{"formula": "LaZr4Se8 (lanthanum zirconium selenide)", "sg": "R-3m", "case": "S at the Se position (3-fold site), 1 out of 16", "xc": "DFT (PBEsol)", "electronic DOS in a window of about ±0.4 eV centered on the Fermi energy [states/eV per atom]": 0.399}
{"formula": "In6AlP4As3", "sg": "Cm", "case": "neutral In-site vacancy (site 5 of 6), vs. pure elements, 42 atoms/cell", "xc": "SevenNet-l3i5 (machine-learned potential)", "formation energy [eV]": 2.06}
{"formula": "calcium selenite", "sg": "P21/c", "case": "P at the O position (site 2 of 3), 1 out of 24", "xc": "SOGGA", "remark": "doubtful: it includes the strain energy of another functional's geometry", "substitution energy E_sub [eV]": 5.59}
{"formula": "Mo3VS5Se3", "sg": "Pm", "case": "neutral Mo-site vacancy (site 1 of 3), 24-atom supercell", "xc": "r²SCAN+D3(BJ)", "electronic DOS in a window of about ±0.4 eV centered on the Fermi energy [states/eV per atom]": 0.428}
{"formula": "NbVN2 (niobium vanadium nitride)", "sg": "P-6m2", "case": "Sn at the Nb position (site 2 of 2), 1 out of 12", "xc": "DFT (PBEsol)", "electronic DOS in a window of about ±0.4 eV centered on the Fermi energy [states/eV per atom]": 0.362}
{"formula": "LiScC2O6", "sg": "R-3", "xc": "HISS", "calculated largest spacing between adjacent energy levels near the Fermi level [eV]": 7.067, "calculated E_LUMO − E_HOMO [eV]": 7.067}
{"formula": "SrScAs (strontium scandium arsenide)", "sg": "P4/nmm", "case": "(100) facet, slab thickness = 14.9 Å", "xc": "r²SCAN+D3(BJ)-ATM", "surface energy σ [J/m²]": 0.96}
{"formula": "Al6P3As2Sb", "sg": "Cm", "case": "neutral As on the P site (site 1 of 3), vs. pure elements, 36 atoms/cell", "xc": "MS-PBEl", "remark": "doubtful: it includes the strain energy of another functional's geometry", "formation energy [eV]": 0.26}
{"formula": "stannite CZTSe", "xc": "DFT-LDA", "calculated E_LUMO − E_HOMO [eV]": 0.000, "calculated largest spacing between adjacent energy levels near the Fermi level [eV]": 0.411, "lab value": "Cu2ZnSnSe4 (tetragonal, I-4): band gap = 1.0 eV"}
{"formula": "Hf3Si (hafnium silicide)", "sg": "Pm-3n", "xc": "r2SCAN meta-GGA", "electronic DOS in a window of about ±0.4 eV centered on the Fermi energy [states/eV per atom]": 1.010}
{"formula": "Ba4Sn2SiGe9", "sg": "Cm", "xc": "DFT (PBEsol)", "formation energy per atom [eV per atom]": -0.39}
{"formula": "Ag2SnSSe2", "sg": "Cmc21", "xc": "DFT (PBEsol)", "remark": "without LO-TO splitting", "maximum zone-center phonon frequency (no LO-TO splitting) [cm^-1]": 287}